Computed values

Formula & Space group & Method & Atomic volume [Å³ per atom] \\
\hline
Co$_4$Fe$_4$GeSi$_3$ & Pm & r2SCAN & 11 \\